Computed values

| formula | space group | theory | E_form [eV per atom] |
|---|---|---|---|
| I8Br3Cl | P1 | r2SCAN+D3(BJ) | -0.39 |